Calculated properties

| Crystal | Space group | Method | Remark | Mixing energy relative to Sc4GaN5 and Sc4AlN5 in the R-3m structure [meV/atom] |
|---|---|---|---|---|
| Sc8AlGaN10 | R-3m | LDA (VWN) | doubtful: it includes the strain energy of another functional's geometry | 0.680 |